Calculations on the (20-21) facet of hexagonal HfRuP with r2SCAN yield a surface energy σ of 1.89 J/m².

With r2SCAN, we obtain for the (111) facet of Ac1 N7 P2 Si2 (#31) (remark: may be polar) a surface energy σ of 2.10 J/m².

With r2SCAN+rVV10, we obtain for the (10-11) facet of Cu1 Na1 Te1 (#194) a surface energy σ of 0.49 J/m².

In the lab, ZrO2 (monoclinic, P21/c) shows a mean surface energy of 3.4 J/m² (surface enthalpy, anhydrous surface, averaged over facets, calorimetry on nanoparticles). Calculations on the (331) facet of c-zirconium dioxide with r2SCAN+rVV10 yield a surface energy σ of 1.47 J/m².

Calculations on the (0001) surface of Cs2CaTe2 (P-3m1) with r2SCAN+rVV10 yield a surface energy σ of 0.11 J/m².

Calculations on the (201) facet of Be1 Pt1 Sr1 (#198) with r2SCAN+rVV10 yield a surface energy σ of 1.08 J/m².

Calculations on the (001) facet of Au9 Cs2 Cu6 (#123) (same orientation, cut at a different position) with PBE yield a surface energy σ of 0.49 J/m².

With r2SCAN, we obtain for the (110) facet of Ac1 Rh1 Si1 (#198) a surface energy σ of 1.23 J/m².